compound	space group	method	lattice constant a [Å]	lattice constant c [Å]	density [g/cm³]	mean distance to the nearest neighbour [Å]	shortest distance from K to its first shell of neighbours [Å]	longest distance from K to its first shell of neighbours [Å]
KLaSn2O6	#121	PBEsol	5.657	8.274	6.413	2.166	2.716	3.504